{"compound": "In5GaP5As", "space_group": "P3m1", "method": "TASK", "electron effective mass [m₀]": 0.14}
{"compound": "NaGeP", "space_group": "R3m", "method": "N12", "electron effective mass [m₀]": 0.29}